First-principles data

## NaNd₂OsO₆ (space group P2₁/c)
r2SCAN+rVV10 results
density: 7.71 g/cm³
energy above competing phases: -32 meV/atom

## KCd₂Ge₂ (space group I4/mmm)
r2SCAN meta-GGA results
density: 5.59 g/cm³
energy above competing phases: 9 meV/atom
cohesive energy: 2.29 eV/atom
states at Fermi level: 0.24 per eV per atom